1. K2Ta2SeS3 in P3m1: r²SCAN+rVV10+SOC formation energy per atom -1.32 eV per atom
2. AsSe5F in P1: r²SCAN+D3(BJ) (remark: doubtful) average electron effective mass 0.77 m₀
3. Pt4NiAu in P4/mmm, no. 123: LDA (remark: doubtful: it includes the strain energy of another functional's geometry) formation energy per atom 0.01 eV per atom
4. PbBi2HfO6 in R3, no. 146: HSE06 calculated minimum direct band gap 3.598 eV